Benchmark for GdCl3 (P63/m)

Curie-Weiss temperature
- calculated, DFT (r2SCAN): 3.8 K
- measured: 2.6 K